First-principles data

formula & space group & case & theory & remark & result \\
\hline
OH-terminated m-HfO₂(1̄11) (terminal OH: 2.3 nm⁻², bridging OH: 2.3 nm⁻²) & - & surface Hf atom (bonded to 6 O, and to O of the adsorbate; 1.6 Å below the adsorbate-free surface's top heavy atom) beside the adsorbed product of the step O-H* + O-AlMe(OiPr)* → (O)2Al(OiPr)* + CH4 (earlier: AlMe2(OiPr) monomer binds at O-H and loses Me as CH4), θ = 0.76 nm⁻² & PBEsol ΔSCF on r2SCAN+rVV10 geometries & its lab check passed, but had no case like this; its calibration, in a metal, may not carry over; the product may have lower forms; less sure for a transition metal in a compound & binding energy E_b of the hafnium 4f7/2 level with respect to the vacuum level of the surface without adsorbates (calibrated to one measured line) 21.20 eV \\
SiH(CH₃)₃* dissociation to Si(CH₃)₃* and H* on the Mo(110) surface at a Cp precoverage of 2.3 nm⁻² & - & lateral cell area: 1.75 nm² & harmonic transition-state theory on RPBE//rev-vdW-DF2 & an adsorbed state may be short-lived; may be too fast, as any rise to the separated fragments isn't counted; the reactant is unbound in this method, so this means little & log10 of the rate constant of the forward reaction in s⁻¹ at 200 °C 9.0; log10 of the rate constant of the forward reaction in s⁻¹ at 300 °C 9.5; log10 of the rate constant of the forward reaction in s⁻¹ at 400 °C 9.8 \\
layered hexagonal (held flat) Al0.67Sc0.33N with P on 4.17% of the anion sites & - & stress-free, one quasi-random Al32Sc16P2N46 cell & r2SCAN+rVV10 & - & mean Bader charge on Al atoms 2.50 e; mean Bader charge on Sc atoms 1.86 e; mean Bader charge on N atoms -2.30 e; mean Bader charge on P atoms -1.99 e \\
near-interfacial N-DB (backed by 2 Si, F added) in the Si₂N₂O/Si(001) stack & - & 3.2 Å into the a-Si₂N₂O from interface 2 & r2SCAN & one site in one model; the site was built around H, so may be tight; a lower structure may be missing; not checked against measurements & fluorine binding energy relative to the interstitial 3.3 Å inside amorphous Si₂N₂O, with the Fermi level at the silicon valence band maximum (positive if bound) -0.27 eV; F binding energy (positive if bound) relative to interstitial F 3.3 Å into amorphous Si₂N₂O, Fermi level at mid-gap of Si -1.03 eV; fluorine binding energy relative to the interstitial 3.3 Å inside amorphous Si₂N₂O, with the Fermi level at the silicon conduction band minimum (positive if bound) -1.79 eV \\
N₂H₄* decomposition to 2 NH₂* on the (111) surface of iridium already carrying 1.9 cyclopentadienyl (Cp) groups per square nanometer & - & lateral cell area: 1.61 nm² & optB88-vdW//rev-vdW-DF2 & the same calculation in rev-vdW-DF2 missed its lab check on clean surfaces' barriers; the layer rearranges into a lower form than its reference; the layer has a lower arrangement that the search missed & reverse activation energy relative to the separately adsorbed products 1.28 eV \\
bare Si(111), with adatoms and rest atoms (2×2) & - & one impact of a neutral 50 eV Ar atom, incident along the surface normal, on a trajectory passing 1.28 Å from the Si atom 1.3 Å below the top and 1.35 Å from the Si atom 1.8 Å below the top, substrate at 0 K, depth measured down from the topmost host atom, negative above it & r2SCAN molecular dynamics & one trajectory, not a mean & depth of the projectile at t = 23 fs 0.95 angstrom; depth of the projectile at t = 28.8 fs 1.55 angstrom; depth of the projectile at t = 58.7 fs 3.78 angstrom; depth of the projectile at t = 202 fs 4.75 angstrom; depth of the projectile at t = 328 fs 5.42 angstrom; depth of the projectile at t = 496 fs 3.65 angstrom \\
polar Pca2₁ phase of Hf₀.₅Zr₀.₅O₂ with 3.12 cat.% Ca and 6.25 cat.% Ta & - & no applied stress, one quasirandom Zr₁₅Hf₁₄Ta₂CaO₆₄ supercell, single-domain homogeneous reversal by way of the T phase (P4_2/nmc) & PBEsol & not checked against measurements & switching barrier E_b 53.4 meV per formula unit; energy difference between the reversed and initial states at fixed dopant positions -3.8 meV per formula unit; P_s = ΔP/2 along the c axis 54.6 μC/cm2 \\
reaction CH₃CH(CH₃)OH* → CH₃C(CH₃)OH* + H* on Ru(0001) precovered with 1.3 DMBD per nm² & - & 1.59 nm² cell, dmbd: 2,3-dimethylbutadiene & rev-vdW-DF2 & - & C–H distance in the transition state, breaking bond 1.47 angstrom; absolute value of the transition-state imaginary frequency, frozen slab 825 cm^-1; Q_ads^TS (Bader, net) -0.12 e; ΔZPE‡ (forward) -0.17 eV \\
CH3CHCH2 adsorbed on Si-terminated PtSi(011) (axes b < a < c) precovered with 12.7 Pt per nm² & - & 1.58 nm² cell & RPBE//rev-vdW-DF2 & the same calculation in rev-vdW-DF2 missed its lab check on clean surfaces; the surface itself rearranges; the layer rearranges into a lower form than its reference; the layer has a lower arrangement that the search missed; the layer is metastable & adsorption energy E_ads (negative = bound) -0.42 eV \\
(101) face of α-cristobalite (SiO₂) bearing 4.9 single silanols (≡Si–OH) per square nanometre & - & reaction O-SiHMe(OEt)* + H2O → O-SiHMe(OH)* + EtOH (co-reactant's ligand exchange; following O-H* + SiHMe(OEt)2 → O-SiHMe(OEt)* + EtOH; the grafted Si is bonded to one O of the surface), lateral cell size 1.63 nm² & r2SCAN+rVV10 & charges from the smooth valence density & q_Bader(reacting Si) at the TS 3.00 e \\
the gas-phase reaction Ru(dmpd)2 + C6H5OH → Ru(OC6H5)(dmpd) + Hdmpd & - & second reactant: a molecular model of a phenolic hydroxyl; surface modeled: an oxidised carbon mask, or a resist; Hdmpd: 2,4-dimethyl-1,3-pentadiene, dmpd: 2,4-dimethylpentadienyl & ωB97X-D3(BJ) & - & internuclear separation of the reacting Ru–C bond in the first reactant 2.15 angstrom; Mayer bond order in reactant 1 of the Ru–C bond involved in the reaction 2.79; q_Hirshfeld(Ru) in the first reactant 0.38 e; separation between the H and O atoms of the second reactant's reacting bond 0.96 angstrom; Mayer bond order in reactant 2 of the H–O bond involved in the reaction 0.96 \\
tetragonal (P42/nmc) Hf0.5Zr0.5O2 with La on 9.38% of the cation sites and V on 9.38% of the cation sites & - & stress-free, one quasi-random Hf13Zr13La3V3O64 cell & r2SCAN+rVV10 & this method missed its lab check; the tetragonal cell is distorted, and is tetragonal only on average & direction-averaged clamped-strain static permittivity 34.7; lowest principal low-frequency permittivity at constant strain, electronic plus ionic 25.0; intermediate principal component of the static permittivity tensor (clamped) 35.3; largest principal static dielectric constant at fixed strain 43.9 \\
alpha-Al2O3 & R-3c & Si on Al's site next to interstitial H, net spin 0 μB at charge +2 and 1 μB at charge +1 & HSE06 & it has rearranged away from the named sites; one charge is never the lowest (negative U); the pair isn't bound at some charges; such values missed their lab check & ΔE_rel at q = +2, initial geometry q = +1 4.32 eV \\
4H-SiC & - & vanadium replacing Si neighboring a C monovacancy, 4H polytype, charge +2, spin 1/2, on the hexagonal site of C and the quasi-cubic site of Si, about Cs symmetry, nucleus: V with 3 C at 1.93 to 2.06 Å, part of the defect and with the most spin & HSE06 & - & net unpaired spin inside the atomic Voronoi polyhedron 1.061 electrons; local s-channel spin population (PAW-sphere projection) 0.010 electrons; p-orbital spin population in the atom's PAW sphere 0.001 electrons; d contribution to the site's PAW-sphere spin magnetisation 0.988 electrons \\
the gas-phase oxidative addition Rh(C2H4)2(acac) + CH4 → RhH(C2H4)2(acac)(CH3) & - & acac: acetylacetonate & ωB97X-D3(BJ) & - & q_Hirshfeld(Rh) in the first reactant 0.36 e; separation between the C and H atoms of the second reactant's reacting bond 1.10 angstrom; Mayer bond order in reactant 2 of the C–H bond involved in the reaction 1.00; q_Hirshfeld(C) in reactant 2 -0.17 e \\
the reaction HF* → F* + H* on Si-terminated tetragonal WSi2(112) precovered with 16.9 F per nm² & - & 1.24 nm² cell & harmonic transition-state theory on optB88-vdW//rev-vdW-DF2 & the same calculation in rev-vdW-DF2 missed its lab check on clean surfaces' barriers; the layer has a lower arrangement that the search missed; the surface itself rearranges; may include a further rebuilding of the surface & log10(reaction probability per collision from the gas) at 300 °C, site blocking by the layer ignored -8.7 \\
H-transfer step from adsorbed CH₂CNHCH₂ to the Ni(111) surface, CH₂CNHCH₂* → CH₂CNHCH* + H* & - & - & RPBE//rev-vdW-DF2 & not checked against measurements & reaction energy relative to isolated adsorbed species, without coadsorbate interactions 0.01 eV \\
hexagonal AlN (P63mc) with Si substituting for 2.78% of the Al atoms (1.3×10²¹ cm⁻³) & - & periodic charge-neutral dopants, lattice of the undoped crystal from r2SCAN, site point group m, no spin-orbit coupling & r2SCAN & not checked against measurements; another form is close in energy, and other methods may prefer it & total magnetic moment per dopant 1 μB; Si local moment 0.10 μB; magnetic moment on the nearest neighbors of Si 0.14 μB \\
SiO₂ on the polar planes of SiC (4H polytype) & - & O atom (bonded to 3 Si at 1.82 to 1.90 Å; 2.6 Å from the defect's centre; 0.4 Å into the 4H-SiC from the interface at the C face (000-1) of 4H-SiC) at a Si vacancy (charge +2; 1.4 Å into the 4H-SiC from the interface at the C face (000-1) of 4H-SiC) in a stack & HSE06 ΔSCF & atoms' shifts narrowly missed their lab check; one small model of the interface; atoms move off their sites & O 1s binding energy shift with respect to the same atom without the defect 2.44 eV \\
anatase TiO2 & I41/amd & N on O's site next to Y on Ti's site, charge +1, spin 1/2, about Cs symmetry, nucleus: Ti with 5 O at 1.84 to 2.12 Å and 1 N at 1.98 Å, 1.98 Å from the atom with the most spin & r2SCAN on HSE06 geometries & - & quadrupole coupling constant eQV_zz/h for titanium-47 33.2 MHz; net unpaired spin inside the atomic Voronoi polyhedron -0.024 electrons \\
β-Si₃N₄(0001) with 6.0 NH₂/nm² and 6.0 NH/nm² & - & band of the C-C stretch of CH2 bonded to C and Si (mixed with the rock of CH3 bonded to C; the higher in wavenumber of 2 such; one mode per cell) at the reacting site after the step N-H* + Si(nPr)Cl3 → N-Si(nPr)Cl2* + HCl, A_cell = 1.5 nm² & rev-vdW-DF2 & the product may have lower forms & mean length of the bonds involved in the stretch 1.532 angstrom \\
amorphous indium gallium oxide with an atomic In:Ga ratio of 1:2 & - & O atom (bonded to 2 In and 1 Ga; 2.37 Å from the defect) at an O vacancy holding two H (charge +2; as one H on metal and a hydroxyl; the missing O was bonded to 2 In and 1 Ga; nearest metals Ga at 1.9 Å, In at 2.3 Å, In at 2.4 Å, In at 3.4 Å and Ga at 3.5 Å) & r2SCAN & such values missed their lab check; a learned potential made the glass; includes a lasting rearrangement of the glass & ¹⁷O quadrupole coupling C_Q (eQV_zz/h) 5.02 MHz; quadrupolar asymmetry 0.29 \\
hydroxylated wurtzite ZnO(0001) surface with 5.6 OH per nm² in bridge sites & - & surface Zn atom (bonded to 3 O, and to Br of the adsorbate; 1.1 Å below the adsorbate-free surface's top heavy atom; one of 2 alike) beside the adsorbed product of the step O-H* + SnBr4 → O-SnBr3* + HBr, θ = 0.92 nm⁻² & r2SCAN ΔSCF on r2SCAN+rVV10 geometries & its lab check passed, but had no case like this; the slab has an unscreened polarization field; the product may have lower forms & Zn 2p3/2 final-state shift vs. the substrate line 0.17 eV \\
isolated Ga adatom on Au(111) & - & - & transition-state theory on RPBE with r2SCAN+rVV10's prefactor & the same calculation in r2SCAN+rVV10 missed its lab check on barriers; only a scale, as the barrier is under 3 kT & rate constant k_hop(25 °C) per path, easiest direction 2.2e+11 s⁻¹; rate constant k_hop(100 °C) per path, easiest direction 3.3e+11 s⁻¹; rate constant k_hop(250 °C) per path, easiest direction 5.3e+11 s⁻¹; rate constant k_hop(400 °C) per path, easiest direction 7e+11 s⁻¹ \\